An ordered monolayer of the carboxylic acid C12H25NO2 (R-COOH → RCOO* + ½ H2, R = 11-aminoundecyl) on Au(111) (clean surface) (4.58 × 10¹⁴ molecules/cm², 1 per cell) was studied in rev-vdW-DF2 (remark: without the herringbone reconstruction), where its number of gauche defects in the tails equals 0 per cell, its average number of bonds between adsorbate and surface, Nb equals 2 per molecule and its average O–Au bond length (molecule–surface) equals 2.24 angstrom.

Within rev-vdW-DF2, an ordered monolayer of the alcohol C12H26O (R-OH → RO* + ½ H2, R = dodecyl) on Al(111) (clean surface) (4.15 × 10¹⁴ molecules/cm², 2 per cell) is found to have a number of gauche defects in the tails of 0 per cell, an average number of bonds between adsorbate and surface, Nb of 2 per molecule and an average O–Al bond length (molecule–surface) of 1.97 angstrom.